Simulation summary

WTeSe in P63mc by rev-vdW-DF2 -> mixing energy relative to WTe2 and WSe2 in the P63/mmc structure 29.04 meV/atom
ordered WTe1.5Se0.5 in P3m1 by rev-vdW-DF2 -> mixing energy relative to WTe2 and WSe2 in the P63/mmc structure 23.97 meV/atom